Computed values

We ran PBEsol on interstitial O at the coincidence interface of B20 CoSi(001) with Ru(0001) (A = 0.96 nm² per solute, coincidence lattice of 5:15 surface meshes, azimuthal rotation 11.6°, Ru strained by 2.5% and -1.4%) (remark: not checked against measurements; an idealized interface, with no sites tried inside the Ru; the interface was relaxed in a higher electronic state) and found that its segregation energy at the most stable site, relative to an interstitial site in bulk CoSi (negative = favourable) is -1.87 eV.